First-principles data

* Ga8Te5Se3 in Pm, Pm order with 19% unlike pairs: r2SCAN+D3(BJ) ΔE relative to the Pm ordered structure (36% unlike pairs) 0.155 meV/atom